DFT results

MACE-MPA-0 (machine-learned potential) predicts that Ti4S3Se4Te (space group P3m1) (remark: doubtful: it includes the strain energy of another functional's geometry) has a formation energy per atom of -1.02 eV/atom. PET-OMAD-S (machine-learned potential) predicts that HfTi3Si4 (space group Pmmm) has a formation energy per atom of -0.58 eV/atom. DFT (PBE) predicts that TlAlAs2 (space group P4/mmm) has a formation energy per atom of 0.05 eV/atom. r2SCAN+rVV10 predicts that Na2PdI6 (space group I4/mmm) has a formation energy per atom of -0.88 eV/atom. LAK gives CuPt-ordered In2AsSb (space group R3m) (remark: doubtful: it includes the strain energy of another functional's geometry) a formation energy per atom of -0.36 eV/atom. DFT (r2SCAN) gives Lu2CH2 (space group I-4m2) a formation energy per atom of -0.31 eV/atom. PET-MAD-S 1.6 (machine-learned potential) gives NbAl5 (space group P6322) a formation energy per atom of -0.24 eV/atom. Measurements on Ge3N4 (phase not stated) find a formation enthalpy of -15.7 kcal/mol (298 K). PET-MAD-S 1.6+D3(BJ) (machine-learned potential) gives alpha-germanium nitride a formation energy per atom of -0.24 eV/atom. DFT-LDA predicts that ZnGePAs (space group I212121) has a formation energy per atom of -0.10 eV/atom. MACE-MPA-0 (machine-learned potential) gives ScInSiGeO7 (space group P1) a formation energy per atom of -2.55 eV/atom. MACE-MPA-0 (machine-learned potential) predicts that orthorhombic La-123 has a formation energy per atom of -1.94 eV/atom. DFT (PBEsol) gives Sn2PbSi (space group Pmm2) a formation energy per atom of 0.22 eV/atom. DFT (PBEsol) predicts that ScTiPt2 (space group Amm2) has a formation energy per atom of -1.00 eV/atom. r2SCAN+D3(BJ) gives BiAsSeTe2 (space group R3m) a formation energy per atom of -0.17 eV/atom. PET-MAD-S 1.6 (machine-learned potential) gives TaMoRe2 (space group P2/m) a formation energy per atom of -0.10 eV/atom. MACE-MPA-0 (machine-learned potential) gives Pt3Pd5Si4 (space group P3m1) a formation energy per atom of -0.60 eV/atom. AM05 predicts that Ga2AlN3 (space group R3) (remark: doubtful: it includes the strain energy of another functional's geometry) has a formation energy per atom of -0.79 eV/atom. DFT (r2SCAN) gives Hf2ZrGeO8 (space group C222) a formation energy per atom of -3.29 eV/atom. DFT (r2SCAN) gives RbBiF6 (rubidium hexafluorobismuthate) (space group R-3) a formation energy per atom of -2.40 eV/atom. DFT (r2SCAN) predicts that SbMnO3 (space group I4mm) (remark: doubtful: it includes the strain energy of another functional's geometry) has a formation energy per atom of -1.52 eV/atom. rVV10 predicts that PtNi4 (space group R-3m) (remark: doubtful: it includes the strain energy of another functional's geometry) has a formation energy per atom of 0.05 eV/atom. DFT-LDA predicts that Pt3Cu5 (space group P2/m) (remark: doubtful: it includes the strain energy of another functional's geometry) has a formation energy per atom of -0.08 eV/atom. optB86b-vdW gives V3PdZn8 (space group P4/mmm) (remark: not the ground state; doubtful: it includes the strain energy of another functional's geometry) a formation energy per atom of -0.06 eV/atom. DFT (PBEsol) gives Pb3Zn2SeTe4 (space group C2/m) a formation energy per atom of -0.28 eV/atom. MACE-MPA-0 (machine-learned potential) predicts that GaInO3 (space group Cm) has a formation energy per atom of -1.78 eV/atom. DFT (PBEsol) gives CaHgAs (space group P63/mmc) a formation energy per atom of -0.57 eV/atom. DFT (PBEsol) gives Y3Sc2Al3N8 (space group Cm) a formation energy per atom of -1.57 eV/atom. RPBE+D3 gives Al2GaP3 (space group Imm2) (remark: doubtful: it includes the strain energy of another functional's geometry) a formation energy per atom of -0.57 eV/atom. r2SCAN+D3(BJ) predicts that Al2B2N3P (space group P3m1) (remark: doubtful) has a formation energy per atom of -0.41 eV/atom. DFT (PBEsol) gives Lu6ZnSnC2 (space group P4/mmm) a formation energy per atom of -0.57 eV/atom. PW91 predicts that β-tin nitride (remark: doubtful: it includes the strain energy of another functional's geometry) has a formation energy per atom of 0.34 eV/atom. TPSS gives Ti2SnGeO8 (space group Cmm2) (remark: doubtful: it includes the strain energy of another functional's geometry) a formation energy per atom of -2.35 eV/atom.